First-principles data

According to r²SCAN+rVV10, WMo2Se3Te3 in Cm has a hole effective mass (harmonic mean over directions) of 1.185 m_0.

According to HSE06, a (110)-oriented surface of NaCuC₂ in P4/mmm (13.1 Å thick layer) has a VBM depth below vacuum of 6.00 eV.